Simulation summary

Within r2SCAN+rVV10, FeIr3 (Pm-3m) is found to have a density of states within about 0.4 eV of the Fermi energy of 0.861 states/eV per atom, a spin polarization near the Fermi level of 23.60 % and a largest local magnetic moment (spin contribution) of 3.275 μ_B.
Within DFT-r2SCAN, the (001) facet of Mo<sub>3</sub>Zn<sub>2</sub>N (P4<sub>1</sub>32, cubic) (6.7 Å film) is found to have a mean nearest-neighbor separation of 2.192 angstrom, an extent of the slab's atomic coordinates along the surface normal of 5.894 angstrom and a shortest interatomic distance of 1.953 angstrom.
Nb<sub>6</sub>Zn<sub>7</sub> (R-3m, rhombohedral) was studied in SOGGA, where its density of states within about 0.4 eV of the Fermi energy equals 0.679 states/eV per atom.
Within revPBE0, CaHgO<sub>2</sub> (C2/m, monoclinic) is found to have a bulk modulus K of 67 GPa.
Ba<sub>2</sub>IrCuS<sub>5</sub>O (Cm, monoclinic) was studied in DFT (LDA) (remark: doubtful: it includes the strain energy of another functional's geometry), where its excess enthalpy over a mechanical mixture of I4/m Ba<sub>2</sub>IrCuO<sub>6</sub> and I4/m Ba<sub>2</sub>IrCuS<sub>6</sub> equals 47.05 meV/atom.
The (110) surface of Pt5Ni4 (I4/mmm) (22.7 Å film) was studied in DFT-r2SCAN, where its surface energy σ equals 1.99 J m⁻².
The (001) facet of Sc<sub>6</sub>Ru<sub>5</sub>Sn (Immm, orthorhombic) (20.3 Å film) was studied in DFT-r2SCAN, where its density of states within about 0.2 eV of the Fermi energy equals 0.627 states/eV per atom.
Co2Ag3Cu (P3m1) was studied in DFT-r2SCAN, where its bulk modulus K equals 132 GPa.
Within DFT-HSE06, a neutral Ge vacancy (site 4 of 5) in Ge9C (Cm) (30-atom cell) is found to have a density of states within about 0.4 eV of the Fermi energy of 0.163 states/eV per atom.
Within MACE-MPA-0 (machine-learned potential), Pd<sub>4</sub>Te (P-42<sub>1</sub>c, tetragonal) is found to have a mean atomic volume of 17.5 Å^3/atom.
Within DFT-HSE06, scheelite SrWO<sub>4</sub> is found to have a calculated band-gap energy of 6.17 eV.
The (111) facet of Ti<sub>6</sub>Al<sub>2</sub>C (Fm-3m, cubic) (14.1 Å film) was studied in DFT-r2SCAN (remark: doubtful), where its E<sub>vac</sub> − E<sub>F</sub> equals 4.24 eV.